{"formula": "In₂AlGa₁₃Sb₁₆", "sg": "Amm2, orthorhombic", "xc": "HSE", "calculated largest energy gap near the Fermi level [eV]": 0.701, "calculated energy separation between the highest filled and lowest empty states [eV]": 0.701}
{"formula": "ScZr5N6", "sg": "C2/m", "case": "(010) surface, 9.6 Å film", "xc": "HISS", "electron work function [eV]": 2.3}
{"formula": "Ca₃CoRhO₆", "sg": "R3̄c, rhombohedral", "case": "neutral Co monovacancy, 44-atom supercell, referenced to the pure elements", "xc": "r²SCAN", "remark": "doubtful: the run may have ended in a false, metastable or unconverged electronic or spin state", "defect formation enthalpy ΔH_f [eV]": 2.0}
{"formula": "In₆As₅Sb", "sg": "P1̄, triclinic", "xc": "HSE", "DOS near E_F (about ±0.4 eV) [states/eV per atom]": 0.404}
{"formula": "VNi", "sg": "P4/mmm, tetragonal", "xc": "GGA-PBEsol", "remark": "without LO-TO splitting", "highest Γ-point phonon frequency [1/cm]": 283}
{"formula": "TiVSnS₆", "sg": "R3, rhombohedral", "case": "two-dimensional (2D) nanosheet, 1-layer", "xc": "r2SCAN+D3(BJ)", "formation energy [eV per atom]": -0.9}
{"formula": "CsVI3", "sg": "P63/mmc", "case": "neutral I vacancy, 30-atom cell, from the pure elements", "xc": "r2SCAN+D3(BJ)", "remark": "not the ground state", "defect formation enthalpy ΔH_f [eV]": 3.3}
{"formula": "Cu₈Ni₄InSn₃", "sg": "I4mm, tetragonal", "xc": "SOGGA11", "remark": "doubtful: it includes the strain energy of another functional's geometry", "ΔE_mix vs. P4/nmm Cu₂NiSn and P4/nmm Cu₂NiIn [meV per atom]": -0.440}
{"formula": "Mn₃Ge", "sg": "P6₃/mmc, hexagonal", "case": "Ag substituting for Ge, 16.7% Ag-doped", "xc": "HSE", "DOS near E_F (about ±0.4 eV) [states/eV per atom]": 0.429, "spin polarization P close to the Fermi level [%]": -45.89, "net magnetic moment of the simulation cell (spin only) [μB]": 76.83, "maximum spin magnetic moment on a single atom [μB]": 4.368}
{"formula": "CuZn2Al", "sg": "I4/mmm", "xc": "PET-OMAD-S (machine-learned potential)", "formation energy [eV per atom]": -0.1}
{"formula": "NiAg₂Cu₂Ir₂", "sg": "Cm, monoclinic", "xc": "GGA-PBEsol", "remark": "doubtful: the cell and its end members may not have kept one structure", "ΔE_mix vs. Cm NiAg₂Cu₄ and Cm NiAg₂Ir₄ [meV per atom]": 94.86}
{"formula": "Fe₂Ni₃Cu (110)", "sg": "P4/mmm, tetragonal", "case": "7.0 Å thick", "xc": "N12", "electron work function [eV]": 4.3}
{"formula": "CdHgZn₂Se₄", "sg": "Pm, monoclinic", "case": "Cu substituting for Hg, 1 out of 4", "xc": "LC-ωPBE", "remark": "doubtful", "calculated largest energy gap near the Fermi level [eV]": 4.684}
{"formula": "CaZnPH (112̄0)", "sg": "P6₃mc, hexagonal", "case": "7.9 Å thick", "xc": "HISS", "remark": "doubtful: it includes the strain energy of another functional's geometry", "γ_surf [J/m2]": 0.8}
{"formula": "Cs₂InCl₅", "sg": "I4mm, tetragonal", "case": "neutral Cl monovacancy (1-fold site), 32-atom supercell, referenced to the pure elements", "xc": "GGA-PBEsol", "defect formation enthalpy ΔH_f [eV]": 2.7}
{"formula": "CeNi₂Al₃", "sg": "P6/mmm, hexagonal", "xc": "HSE", "DOS near E_F (about ±0.4 eV) [states/eV per atom]": 0.537}
{"formula": "Sr₂Au₄AgSn₃", "sg": "P4̄m2, tetragonal", "xc": "r²SCAN", "unit-cell parameter a [angstrom]": 4.728, "c [angstrom]": 11.00}
{"formula": "HfTa₃N₆", "sg": "P2₁/m, monoclinic", "case": "C substituting for N (site 6 of 6), 1 out of 24", "xc": "r2SCAN+SOC", "DOS near E_F (about ±0.4 eV) [states/eV per atom]": 0.151}
{"formula": "YNiO3", "sg": "R-3c", "case": "neutral Y vacancy, 40-atom cell", "xc": "SOGGA", "DOS near E_F (about ±0.4 eV) [states/eV per atom]": 0.412, "net magnetic moment of the simulation cell (spin only) [μB]": 3.076, "maximum spin magnetic moment on a single atom [μB]": 0.369}
{"formula": "TaRu₃", "sg": "P6₃/mmc, hexagonal", "case": "neutral Ta monovacancy, 24 atoms per supercell", "xc": "TM", "DOS near E_F (about ±0.4 eV) [states/eV per atom]": 1.133}
{"formula": "ordered Ta₀.₂₅Nb₀.₇₅W", "sg": "I4mm, tetragonal", "xc": "r²SCAN", "average volume per atom [Å3/atom]": 17}
{"formula": "CaY2HfAs4", "sg": "P2/m", "case": "La substituting for Ca, 1 in 4", "xc": "r²SCAN", "DOS near E_F (about ±0.4 eV) [states/eV per atom]": 0.133}
{"formula": "Hg₂Zn₂Se₃Te", "sg": "R3m, rhombohedral", "xc": "HSE", "calculated energy separation between the highest filled and lowest empty states [eV]": 0.031}
{"formula": "NbFeIrAl", "sg": "F-43m", "xc": "GGA-PBEsol", "net spin moment [μB/atom]": 0.2}
{"formula": "Pd₇Sn₈", "sg": "P2/m, monoclinic", "xc": "r²SCAN", "formation energy [eV per atom]": -0.4}
{"formula": "NiAs-type TiSe", "sg": "P6₃/mmc, hexagonal", "case": "Pt substituting for Ti, 1 out of 18", "xc": "HSE", "substitution energy E_sub [eV]": 2.7}
{"formula": "Cs2LiAgBrCl3", "sg": "Pmm2", "xc": "HSE", "formation energy [eV per atom]": -1.6}
{"formula": "Zr₃Ta₂WC₆", "sg": "P1, triclinic", "xc": "r²SCAN", "DOS near E_F (about ±0.4 eV) [states/eV per atom]": 0.291}
{"formula": "In₂Si₂TeS₅", "case": "two-dimensional (2D) nanosheet", "xc": "HSEsol", "remark": "doubtful", "m_e* [mₑ]": 0.56}
{"formula": "HfAuIn", "sg": "Cmcm, orthorhombic", "xc": "r²SCAN", "DOS near E_F (about ±0.4 eV) [states/eV per atom]": 0.349}
{"formula": "Ba2Cu3O4Br2", "sg": "Fmmm", "xc": "GGA-PBEsol", "DOS near E_F (about ±0.4 eV) [states/eV per atom]": 0.246, "spin polarization P close to the Fermi level [%]": 20.42, "maximum spin magnetic moment on a single atom [μB]": 0.383}
{"formula": "BaCa2Au2", "sg": "I4/mmm", "case": "(100) surface, 7.2 Å film", "xc": "r²SCAN", "γ_surf [J/m2]": 0.5}